| crystal | case | functional | remark | isotropic ¹¹⁵In HFCC [MHz] | ¹¹⁵In A-tensor principal value (smallest by absolute value) [MHz] | principal ¹¹⁵In hyperfine coupling constant of intermediate magnitude [MHz] | ¹¹⁵In HFCC (largest-magnitude principal component) [MHz] |
|---|---|---|---|---|---|---|---|
| amorphous In-Ga-O with In:Ga = 1:2 | In atom (neighbours O at 2.09, 2.15, 2.17, 2.18, 2.20 and 2.30 Å; nearest metal In at 3.04 Å; 4.76 Å from the defect) at an O vacancy (charge +1; the missing O was bonded to 3 Ga; nearest metals Ga at 1.6 Å, Ga at 1.8 Å, Ga at 2.1 Å, In at 3.1 Å and Ga at 3.6 Å) | r²SCAN | not checked against measurements; a learned potential made the glass; it may ionize in a larger cell; this method's Ga and In couplings were 30 to 70% too small in two measured radicals; the isotropic part lacks core polarization; this form is never the stable one in HSE06 | 109 | 107 | 108 | 112 |
| amorphous In-Ga-Zn oxide (In:Ga:Zn = 1:3:2) | In atom (neighbours O at 2.10, 2.19, 2.20 and 2.51 Å; nearest metal Zn at 2.97 Å; 2.39 Å from the defect) with the most spin in its sphere at an O vacancy holding one H (charge 0; as H on metal; the missing O was bonded to 1 In and 2 Ga; nearest metals Ga at 1.8 Å, Ga at 2.0 Å, In at 2.4 Å, Zn at 3.3 Å and In at 3.6 Å) | LAK on r2SCAN geometries | not checked against measurements; a learned potential made the glass; the isotropic part lacks core polarization; this form is never the stable one in HSE06 | 6766 | 6675 | 6686 | 6937 |
| amorphous multicomponent oxide with In, Ga and Zn cations in a mole ratio of 5:1:6 | In atom (neighbours O at 2.04, 2.05 and 2.31 Å; H at 2.13 Å; nearest metal Zn at 2.97 Å; 2.1 Å from the defect) with the most spin in its sphere at an O vacancy holding one H (charge 0; as H on metal; the missing O was bonded to 1 In, 1 Ga and 1 Zn; nearest metals Ga at 2.0 Å, In at 2.1 Å, Zn at 2.5 Å, Zn at 3.3 Å and Zn at 3.7 Å) | LAK on r2SCAN geometries | not checked against measurements; a learned potential made the glass; it may ionize in a larger cell; the isotropic part lacks core polarization; this form is never the stable one in HSE06 | 5453 | 5343 | 5351 | 5664 |
| amorphous In-Zn-O with In:Zn = 2:1 | In atom (neighbours O at 2.05, 2.14, 2.15 and 2.22 Å; nearest metal Zn at 2.91 Å; 2.17 Å from the defect) with the most spin in its sphere at an O vacancy with one H 3.1 Å away (charge 0; as H on metal; the missing O was bonded to 3 In and 1 Zn; the metals nearest to the vacant site are In at 1.8 Å, In at 2.2 Å, In at 2.2 Å, In at 3.4 Å and In at 3.5 Å) | HSE06 on r2SCAN geometries | not checked against measurements; a learned potential made the glass; the structure isn't a minimum in HSE06; this method's Ga and In couplings were 30 to 70% too small in two measured radicals; the isotropic part lacks core polarization; this form is never the stable one in HSE06 | 1027 | 950 | 951 | 1181 |
| amorphous multicomponent oxide with In, Ga and Zn cations in a mole ratio of 3:1:1 | In atom (neighbours O at 2.10, 2.10, 2.12, 2.22 and 2.26 Å; nearest metal Zn at 3.04 Å; 5.07 Å from the defect) at an O vacancy with one H 2.9 Å away (charge 0; as H on metal; the missing O was bonded to 2 In, 1 Ga and 1 Zn; the metals nearest to the vacant site are Ga at 1.6 Å, In at 2.2 Å, In at 2.3 Å, Zn at 2.4 Å and Ga at 3.2 Å) | r²SCAN | not checked against measurements; a learned potential made the glass; the structure isn't a minimum in HSE06; it may ionize in a larger cell; this method's Ga and In couplings were 30 to 70% too small in two measured radicals; the isotropic part lacks core polarization; this form is never the stable one in HSE06 | 52.3 | 51.7 | 51.8 | 53.4 |
| amorphous InGaZnO4 of low density (5.24 g/cm³) | In atom (neighbours O at 2.01, 2.07, 2.10 and 2.11 Å; nearest metal Zn at 3.02 Å; 4.81 Å from the defect) at an O vacancy holding one H (charge 0; as H on metal; the missing O was bonded to 2 In and 2 Zn; nearest metals Zn at 1.8 Å, Zn at 2.0 Å, Ga at 3.3 Å, In at 3.3 Å and In at 3.4 Å) | r²SCAN | not checked against measurements; a learned potential made the glass; it may ionize in a larger cell; this method's Ga and In couplings were 30 to 70% too small in two measured radicals; the isotropic part lacks core polarization; this form is never the stable one in HSE06 | 72.1 | 71.4 | 71.6 | 73.4 |
| amorphous multicomponent oxide with In, Ga and Zn cations in a mole ratio of 4:2:3 | In atom (neighbours O at 2.07, 2.10, 2.17, 2.22 and 2.24 Å; nearest metal In at 3.26 Å; 4.4 Å from the defect) at an O vacancy holding one H (charge 0; as H on metal; the missing O was bonded to 3 In; nearest metals In at 2.0 Å, In at 2.0 Å, In at 2.3 Å, Zn at 2.8 Å and Zn at 3.0 Å) | HSE06 on r2SCAN geometries | not checked against measurements; a learned potential made the glass; it may ionize in a larger cell; this method's Ga and In couplings were 30 to 70% too small in two measured radicals; the isotropic part lacks core polarization; this form is never the stable one in HSE06 | 171 | 170 | 171 | 173 |